DFT results

1. amorphous 5:1:6 indium-gallium-zinc oxide, defect-free: r2SCAN (remark: such values missed their lab check, which had only other elements; a learned potential made the glass) ¹¹⁵In C_Q magnitude averaged over sites and over 7 quenched models 196 MHz, ¹¹⁵In NMR quadrupolar coupling C_Q (mean absolute value, minimum over 7 melt-quench models) 183 MHz, upper end of the range of mean ¹¹⁵In C_Q magnitudes across 7 quenched samples 220 MHz, 1σ scatter of the mean quadrupole coupling constant magnitude C_Q of ¹¹⁵In over 7 quenched samples 12 MHz
2. H interstitial in amorphous In-Ge-O (In:Ge = 5:1), mean over sites: HISS + transition-state theory with r2SCAN prefactors (remark: a learned potential made the glass; not checked against measurements; in r2SCAN it would probably ionise first at some sites) log10 of the hop rate (s⁻¹) for the lowest-barrier H jump between metal atoms, charge state -1, 100 °C 1.8, log10 of the hop rate (s⁻¹) for the lowest-barrier H jump between metal atoms, charge state -1, 250 °C 5.1, log10 of the hop rate (s⁻¹) for the lowest-barrier H jump between metal atoms, charge state -1, 400 °C 6.9
3. CH2CHCHCH2 on Si-terminated h-MoSi2(10-11): RPBE//rev-vdW-DF2 (remark: the same calculation in rev-vdW-DF2 missed its lab check) chemisorption or physisorption energy (negative if bound) -0.59 eV, formation energy ΔEf with respect to gaseous CH4 and H2 4.48 eV
4. amorphous InGaZnO4 quenched at 270 K/ps, Ga atom (bonded to 4 O; 2.99 Å from the defect) at an O vacancy (charge +2; the missing O was bonded to 1 In and 2 Ga; nearest metals Ga at 2.0 Å, In at 2.1 Å, In at 2.8 Å, Ga at 3.0 Å and Ga at 3.1 Å): r2SCAN (remark: such values missed their lab check; a learned potential made the glass; the sign means little, as η is near 1) C_Q (e²qQ/h) of ⁷¹Ga 18.5 MHz, EFG asymmetry parameter η 0.96